Simulation summary

Within hybrid DFT (HSE06), K2CdCl3F (space group Immm) is found to have a calculated least direct gap of 5.40 eV and a calculated band gap with spin-orbit coupling of 5.06 eV.